{"formula": "Gd in place of Hf paired with a vacancy of O at the 180° domain wall on (100) in polar orthorhombic (Pca21) Hf0.5Zr0.5O2", "case": "with the tetragonal pattern reversed and the polar layers in register, cations ordered in planes that alternate along c, charge +1, defect at (0, 0, 0) and (0.25, -0.25, 0.25) of the non-polar parent's cell, 3-fold O site, one defect per 51 Å² of wall, wall moving with oxygen crossing the cation plane", "xc": "r2SCAN on r2SCAN+rVV10 geometries", "remark": "not checked against measurements; the wall slides freely from some places; a well on the path isn't counted; uncorrected for its images' field, which can attract the wall", "ΔE_barrier for the DW to pass the defect, overall, easier direction [eV]": 1.485, "overall energy barrier for the domain wall to pass the defect, harder direction [eV]": 1.512}
{"formula": "proton bound to O at the head-to-tail 90° domain wall on (101) in tetragonal PbTiO3", "case": "DW area 89 Å² per defect, defect charge state +1, frac. coords. (0, 0.5, 0.5) in the nonpolar parent cell", "xc": "PBEsol on r2SCAN+rVV10 geometries", "remark": "not checked against measurements; the periodic cell distorts the wall's potential step; uncorrected for its images' field, which can attract the wall; a lower bound", "ΔE_barrier for the DW to pass the defect, overall, easier direction [eV]": 0.123, "overall energy barrier for the domain wall to pass the defect, harder direction [eV]": 0.138}